Simulation summary

Calculations on a Zn atom (neighbours O at 1.93, 2.10 and 2.13 Å; H at 1.62 Å; nearest metal Zn at 2.87 Å; 1.62 Å from the defect) at an O vacancy holding two H (charge +2; as one H on metal and a hydroxyl; the missing O was bonded to 3 Zn; nearest metals Zn at 1.8 Å, Zn at 2.2 Å, Zn at 2.5 Å, Zn at 3.2 Å and In at 3.7 Å) in amorphous InGaZnO4 (cooled at 270 K/ps) with HSE06 on r²SCAN geometries (remark: such values missed their lab check; a learned potential made the glass; the sign means little, as η is near 1) yield an electric quadrupole interaction constant C_Q(⁶⁷Zn) of -29.3 MHz and an electric-field-gradient (EFG) asymmetry η of 0.89.